Compound  Functional  Remark  C-N distance in the transition state (breaking bond) [Å]  Magnitude of the transition state's imaginary frequency (rigid slab) [cm-1]  Net Bader charge on the adsorbate in the transition state [e]  Zero-point correction to the forward barrier [eV]
CNH* → NH* + C* on an Si-terminated (210) surface of HfSi, with the axis convention b < c < a  rev-vdW-DF2  the surface itself rearranges; a much lower path may exist  1.88  366  -2.60  -0.05